Computed values

orthorhombic PtSnTe (No. 29), O_Te defect, in the growth that favours it most / r²SCAN with HSE06 band edges / defect formation energy at the valence band maximum (q = 0) 2.62 eV